Q: What does PET-OMat-S (machine-learned potential) give for orthorhombic Mn4NiZn5 (Cmmm)?
A: The formation energy per atom is 0.0 eV per atom.

Task: estimate the GGA-PBE result for hexagonal AlLi (P-6m2) (same cell size and shape as AlZn).
Answer: lowest ω_opt(Γ) (< 0 if imaginary) 201.7 1/cm

Task: estimate the LDA result for hexagonal Al2TeSe (P-6m2).
Answer: cell volume per atom 27 Å^3/atom

Q: What does MACE-MPA-0 (machine-learned potential) give for hexagonal NbRh2 (P6_422) (pressurized to 4.5 GPa)?
A: The cell volume per atom is 15 Å^3/atom.